DFT results

With PBEsol on HSE06 geometries, we obtain for the Co(Ti) defect in rutile TiO₂ [P4₂/mnm] (charge -2, spin 3/2, about D2h symmetry) a sum of Co atomic spin populations of 2.50 electrons, a sum of O atomic spin populations of 0.37 electrons and a sum of Ti atomic spin populations of 0.14 electrons. Calculations on the Co(Zr) defect in monoclinic ZrO₂ [P2₁/c] (spin-5/2 center with charge 0 and roughly C1 symmetry) with DD-PBE0 on HSE06 geometries yield a sum of Co atomic spin populations of 3.17 electrons, a sum of O atomic spin populations of 1.83 electrons and a sum of Zr atomic spin populations of 0.00 electrons. With HSE06 hybrid DFT, we obtain for the Co(La) defect in hexagonal La₂O₃ (charge state +2, S = 3, approximately Cs symmetry) (remark: a lower, rearranged state exists) a sum of Co atomic spin populations of 3.24 electrons, a sum of La atomic spin populations of 0.01 electrons and a sum of O atomic spin populations of 2.75 electrons. With r²SCAN on HSE06 geometries, we obtain for the Co(Ge) defect in rutile GeO₂ (charge 0, spin 1/2, about D2h symmetry) a sum of Co atomic spin populations of 0.80 electrons, a sum of Ge atomic spin populations of -0.01 electrons and a sum of O atomic spin populations of 0.21 electrons.